Computed values

According to r2SCAN+rVV10, the reaction O-H* + SnCl4 → O-SnCl3* + HCl on dehydrated amorphous SiO2 with 1.4 free OH groups per nm² and strained, exposed Si atoms (surface cell area 1.45 nm²) (remark: this method missed its lab check on barriers; one patch of a glass that a learned potential made; the slab has a lower form) has an E_TS − E_IS, with the adsorbed state as initial state (IS) of 1.02 eV and a transition-state energy relative to the separated reactants of 0.13 eV.